{"formula": "substitutional Ga at a lattice site 5.2 Å below the ferromagnetic Ni(100) surface", "xc": "rev-vdW-DF2", "height of Ga above the clean surface's top atoms [Å]": -5.17, "displacement of Ga from the lattice site [Å]": 0.02, "distance from Ga to the nearest Ni [Å]": 2.48, "Bader charge of Ga [e]": 0.42, "change in the slab's magnetic moment [μB]": -2.2, "largest displacement of a host atom [Å]": 0.05}